First-principles data

crystal & symmetry & system & theory & remark & result \\
\hline
reaction Co(iPr-amd)2* → Co(CH3CH(CH3)NC(CH2)NCH(CH3)CH3)(iPr-amd)* + H* on Co/Si-terminated CoSi2(110) & - & iPr-amd: N,N'-diisopropylacetamidinate & r²SCAN+rVV10//rev-vdW-DF2 & this method puts whole depositions too far uphill; may be bound too weakly, as this method favours another spin & reaction energy (each species adsorbed separately) -0.34 eV \\
the first intermediate in the aqueous cleavage of the Si-N bond of Si(NH2)(OH)2-NHSiH3 (a cluster model of silicon nitride) by H2PO4⁻ & - & 3 further explicit waters, etchant at 1 mol/L, associative path; at this point: adduct & B3LYP-D4/C-PCM & - & Si-N distance (bond to the leaving group) 1.732 Å \\
reaction Si(CH3)2(N(CH3)2)* → Si(CH3)(N(CH3)2)* + CH3* on W(110) & - & - & optB88-vdW//rev-vdW-DF2 & the same calculation in rev-vdW-DF2 missed its lab check & activation barrier from the adsorbed reactant 0.60 eV \\
TaC & Fm-3m & I trapped at a vacancy of Ta, I next to 6 C, including the vacancy's formation, I taken from HI with release of H2, removed Ta referred to the pure element & r2SCAN & not checked against measurements & solution energy (without zero-point energy) 10.41 eV; solution energy (with zero-point energy) 10.43 eV \\
2H-MoTe2 & P63/mmc & Co on Mo's site, in the growth that favours it most, with chemical potentials relative to the elements of 0 eV for Co and -0.3 eV for Mo & r²SCAN+rVV10 with HSE06 band edges & not checked against measurements & formation energy with Fermi level at valence band top (charge +1) 1.49 eV; formation energy with Fermi level at valence band top (charge 0) 1.85 eV; formation energy with Fermi level at valence band top (charge -1) 2.66 eV; formation energy with Fermi level at valence band top (charge -2) 3.81 eV; formation energy with Fermi level in mid gap 1.85 eV \\
(101̄0) facet of LaCl₃ & - & ligand transfer Cl* + Al(CH3)3 → CH3* + AlCl(CH3)2, which hands CH3 to a top La atom (originally bonded to 8 Cl), surface area of 1.96 nm² per cell & RPBE//r²SCAN+rVV10 & r2SCAN+rVV10 missed its lab check on barriers; a lower path may exist & activation barrier (from the adsorbed state) 1.38 eV; transition-state energy (relative to the separated reactants) 1.52 eV; reverse barrier (from the adsorbed products) 0.08 eV; overall barrier (largest rise from any state to a later one, desorption included) 1.52 eV \\
the reaction SiF3I* → SiF3* + I* on Si-terminated ZrSi2(021) (axes c < a < b) & - & - & rev-vdW-DF2 & this method missed its lab check; the saddle is mainly another motion than the bond's breaking & activation barrier from the adsorbed reactant 0.11 eV; energy of the transition state relative to the gas-phase reactant -0.30 eV \\
amorphous In-Zn-O with In:Zn = 1:5 & - & Zn atom (bonded to 5 O; 3.74 Å from the defect) at interstitial H (charge -1; as H on metal; nearest metals Zn at 1.7 Å, In at 1.9 Å, Zn at 2.7 Å, Zn at 2.8 Å and Zn at 3.0 Å) & r2SCAN & such values missed their lab check; a learned potential made the glass; usually not the lowest form at this charge; includes a lasting rearrangement of the glass; the sign means little, as η is near 1 & quadrupole coupling C_Q of ⁶⁷Zn -11.1 MHz; field-gradient asymmetry η 0.92 \\
Ni & Fm3̄m & freestanding NW (wire axis ∥ [111], D = 0.56 nm), periodic cell containing 14 atoms & r²SCAN on rescaled PBEsol geometries & this method missed its lab check on elements' work functions & work function 4.09 eV \\
the aqueous equilibrium [Cu(CN)(H2O)3] + CN⁻ ⇌ [Cu(CN)2(H2O)]⁻ + 2 H2O & - & ligand, in any protonation state: cyanide & PBE0-D3(BJ)/SMD//B3LYP-D4 with no outer waters & the same calculation in ωB97M-V/SMD missed its lab check; the method's mean absolute error on like measurements is 10.0 log units & log10 of the binding constant at 25 °C 17.5 \\
GaAs & - & substitutional C on the As site neighboring a vacancy on the As sublattice, net magnetization 0 μB (q = +2), 1 μB (q = +1) & DD-r²SCAN + one-dimensional multiphonon theory with HSE06 coupling & one charge is never the lowest (negative U); such values missed their lab check badly, and real capture can be far faster & direct multiphonon capture cross-section at 300 K (hole capture at charge +1) 2e-16 cm² \\
Ga(CH₃)₃ + PH₃ → Ga(CH₃)₂(PH₂) + CH₄ (gas-phase protonolysis) & - & - & CCSD(T)//ωB97X-D3(BJ) & the same calculation in ωB97M-V missed its lab check on activation energies; its basis overbinds saddles with such heavy atoms, so the barrier is probably too low & activation enthalpy at 298 K (from separated reactants, singlet path) 107.9 kJ/mol \\
a-HfO₂ slab with a surface OH concentration of 6.7 per nm² & - & reaction O-H* + HfCp(NMe2)3 → O-Hf(C5H5)(NMe2)2* + HNMe2 (first ligand exchange), in-plane supercell area of 1.19 nm² & HSE06-D3(BJ)//r²SCAN+rVV10 & not checked against measurements; one patch of a glass that a learned potential made & reaction energy (from the separated reactants to the separated products) -2.10 eV; reaction energy (from the separated reactants to the adsorbed products, before desorption) -2.55 eV; desorption energy of the gaseous product 0.46 eV \\
interstitial Ag in amorphous Al₂O₃ & - & q = 0, cell-to-cell mean & r2SCAN & a learned potential made the glass & Bader charge of Ag (at the start of migration) 0.11 e; net spin moment (at the start of migration) 1 μB; distance from Ag to its nearest atom (at the start of migration) 2.37 Å; strain energy of the glass (at the start of migration) 0.36 eV \\
fluorinated rutile SnO2(110), with 9.3 F per nm² & - & reaction Sn* + 4 F* + SiBr4(g) → Sn vacancy + SnF3Br(g) + SiFBr3(g) at a top Sn atom (originally bonded to 5 O and 1 F), 1.29 nm² cell & RPBE//r²SCAN+rVV10 & r2SCAN+rVV10 missed its lab check on which materials etch; sensitive to the slab's thickness & overall reaction energy per atom removed 1.62 eV \\
HfN & Fm-3m & free-standing 0.43 nm diameter [110] nanowire, 4 atoms per repeat, as Hf2N2, 300 K, current along the wire & RPBE on rescaled r²SCAN geometries & not checked against measurements; gapped, so only thermal carriers conduct and the value is very unsure & ballistic conductance 0.0017 G₀; ballistic conductance per cross-sectional area 0.0009 ×10¹⁵ S/m²; ratio to the bulk's ballistic conductance per area 0.0008; ratio to the bulk's conductivity (at the same constant relaxation time) 0.0001 \\
H-passivated Ge(110) & - & reaction CH3(g) + H* → CH4(g) (abstraction by a radical) at a surface Ge atom, A = 1.36 nm² per surface cell & r²SCAN+rVV10 & - & zero-point correction to the adsorption energy before reaction 0.03 eV; zero-point correction to the reaction energy (from the separated reactants to the separated products) 0.20 eV \\
theta-Al₂O₃ & C2/m & vacancy on the Al sublattice, 4-fold O-coordinated Al site, mean distance 1.77 Å, total magnetic moment 2 μB for q = -1 and 1 μB for q = -2, metastable configuration for q = -1 & r2SCAN & such energies were too low in their lab check & vertical emission energy if radiative (electron capture at charge -1) 3.81 eV; vertical photoionization energy (hole release from charge -1) 1.76 eV \\
Si-terminated NbSi₂(101̄2) surface with one Si atom at 0.4 Å depth replaced by Sc & - & - & RPBE on rescaled rev-vdW-DF2 geometries & the same calculation in rev-vdW-DF2 missed its lab check on pure metals & substitution energy (Sc taken from solid Sc, Si returned to solid Si) 0.19 eV; segregation energy (from the like site 4.1 Å deep, negative if this site is favored) -1.17 eV \\
zircon-type HfSiO₄ & - & substitutional Fe on the Hf site, spin-polarized, total moment 7 μB at charge state +1 and 6 μB at charge state 0, not the lowest-energy structure but a metastable one at charge state 0 & DD-r²SCAN & such values missed their lab check & effective phonon energy (charge +1, along the +1/0 configuration coordinate) 31 meV; relaxation energy (charge 0, from the geometry of charge +1) 1.43 eV; Huang Rhys factor (charge 0, from the geometry of charge +1) 40; effective phonon energy (charge 0, along the +1/0 configuration coordinate) 31 meV \\
reaction Al(Cp)* → Al* + (Cp)* on Al/Ru-terminated RuAl(110) & - & - & rev-vdW-DF2 & - & Al-C distance in the transition state (breaking bond) 2.65 Å; magnitude of the transition state's imaginary frequency (rigid slab) 238 cm-1; net Bader charge on the adsorbate in the transition state 0.45 e; zero-point correction to the forward barrier -0.04 eV \\
ZrO₂(1̄11) (monoclinic, clean surface) & - & Si atom (in C3H9Si; bonded to 3 C, and to O of the surface) of reacted SiMe3(OMe) (split into C3H9Si (on O) and CH3O (on Zr)), θ = 0.75 nm⁻² & r²SCAN ΔSCF on r²SCAN+rVV10 geometries & not checked against measurements; other products may be lower & core-level Si 2p3/2 binding-energy shift (relative to Si bonded to O and 3 C in gaseous SiMe3(OMe)) -0.30 eV; initial-state part of the Si 2p3/2 shift (relative to Si bonded to O and 3 C in gaseous SiMe3(OMe)) 0.84 eV; final-state (screening) part of the Si 2p3/2 shift (relative to Si bonded to O and 3 C in gaseous SiMe3(OMe)) -1.14 eV \\
amorphous 3:1:2 indium-gallium-zinc oxide & - & In atom (bonded to 6 O; 3.43 Å from the defect) at interstitial H (charge +1; as a hydroxyl; nearest metals In at 2.5 Å, Ga at 2.5 Å, In at 2.6 Å, In at 2.7 Å and Zn at 2.8 Å) & LAK on r²SCAN geometries & such values missed their lab check, which had only other elements; a learned potential made the glass & quadrupole coupling C_Q of ¹¹⁵In 112 MHz \\
OH-terminated β-Ga₂O₃(010) with 5.8 terminal and 5.8 bridging hydroxyls per nm² & - & F atom (in F5W; bonded to W) of the adsorbed product of the step O-H* + WF6 → O-WF5* + HF, θ = 0.73 nm⁻² & r²SCAN on r²SCAN+rVV10 geometries & the product may have lower forms & Bader charge of F (ground state) -0.63 e \\
H-covered Ru(0001) (θ = 1 ML, fcc sites) & - & C atom (in a molecule with no bond to the surface; bonded to 2 H, N and C; one of 2 alike) of intact adsorbed SiMe3(NEt2), θ = 0.99 nm⁻² & PBEsol ΔSCF on r²SCAN+rVV10 geometries & not checked against measurements; at best metastable, as a reacted form is lower & core-level C 1s binding-energy shift (relative to C bonded to 2 H, N and C in gaseous SiMe3(NEt2), after adding the adsorbate-free surface's work function) -1.30 eV \\
aqueous-phase rupture of the Si–O linkage by the HF/H₃O⁺ pair in hafnium silicate modeled as the cluster SiF₃-OHf(OH)₃ & - & associative route in 1 M pre-associated etchant with 3 extra explicit solvent waters & ωB97M-V/SMD//B3LYP-D4 & this method missed its lab check; includes the metal's uptake of water; the metal may hold too few waters; forms with a further bridge, which can be much lower, were left out & electronic energy of the reactant complex relative to the separated reactants -155.9 kJ/mol; electronic energy of the first transition state relative to the separated reactants (Si-F forms) -147.5 kJ/mol; electronic energy of the first intermediate relative to the separated reactants (adduct) -180.1 kJ/mol; electronic energy of the second transition state relative to the separated reactants (2 H transfers) -138.7 kJ/mol; electronic energy of the second intermediate relative to the separated reactants (adduct) -158.9 kJ/mol; electronic energy of the third transition state relative to the separated reactants (Si-O forms) -148.0 kJ/mol \\
amorphous 3:2:1 indium-gallium-zinc oxide & - & O atom (bonded to 1 In, 1 Ga and 1 Zn; 2.86 Å from the defect) at an O vacancy (charge 0; the missing O was bonded to 3 In; nearest metals In at 1.7 Å, In at 2.0 Å, In at 2.3 Å, Ga at 3.0 Å and Ga at 3.5 Å) & r2SCAN & such values missed their lab check; a learned potential made the glass & quadrupole coupling C_Q of ¹⁷O 3.22 MHz; field-gradient asymmetry η 0.73 \\
amorphous 1:2:1 indium-gallium-zinc oxide & - & O atom (bonded to 1 In, 1 Ga and 1 Zn; to 2 In and 1 Ga without the defect; 2.75 Å from the defect) at an O vacancy with two H 2.2 and 4.7 Å away (charge +2; as one H on metal and a hydroxyl; the missing O was bonded to 2 In, 1 Ga and 1 Zn; the metals nearest to the vacant site are Zn at 2.0 Å, Ga at 2.1 Å, In at 2.5 Å, In at 2.9 Å and Ga at 3.2 Å) & r2SCAN & not checked against measurements; a learned potential made the glass; without the cell's charged background, about 0.2 eV higher per unit of positive charge; with the core hole its sign may differ & initial-state O 1s binding-energy shift (relative to its element's mean in the defect-free film) 0.47 eV; initial-state O 1s binding-energy shift (relative to the same atom without the defect) 0.74 eV \\
Si₂CN₄ & Aea2 & substitutional Na on the Si site, atoms exchanged with reservoirs of the pure elements & r²SCAN with HSE06 band edges & not converged with the cell's size; an unsure finite-size correction; not checked against measurements & formation energy with Fermi level in mid gap 5.92 eV; most stable charge with Fermi level in mid gap -3 e \\
InP & - & P-on-In antisite defect neighboring substitutional S on the P site, charge +1, atom: S with 3 In at 2.52 Å and 1 P at 3.16 Å, part of the defect & r2SCAN & - & Bader charge of S (ground state) -0.86 e \\
solid C9H27B3N6 (SMILES CN(C)B1N(C)B(N(C)C)N(C)B(N(C)C)N1C) & - & molecular crystal, space group P1̄, Z = 2 in the primitive cell & PBE0-D4//rev-vdW-DF2 & the same calculation in rev-vdW-DF2 missed its lab check on differences between like compounds; melting and decomposition are ignored & log10 of the vapor pressure in Pa (25 °C) 1.2; log10 of the vapor pressure in Pa (75 °C) 3.5; log10 of the vapor pressure in Pa (125 °C) 5.2; log10 of the vapor pressure in Pa (175 °C) 6.5; sublimation temperature at a vapor pressure of 1 Torr 317 K \\
amorphous SiO₂ slab bearing 4.1 OH per square nanometer of surface & - & band of the O-H stretch of OH bonded to Si (2 modes per cell) at the reacting site before the step O-H* + SiMe3(NC4H8) → O-SiMe2(NC4H8)* + CH4, in-plane cell area of 1.5 nm² & r²SCAN+rVV10 & such values missed their lab check in r2SCAN+rVV10; one small patch, and a learned potential made the glass & harmonic wavenumber of the band's lowest mode 3844 cm-1; harmonic wavenumber of the band's highest mode 3851 cm-1; harmonic wavenumber (as seen by a field normal to the surface) 3850 cm-1; harmonic wavenumber (as seen by a field parallel to the surface) 3845 cm-1 \\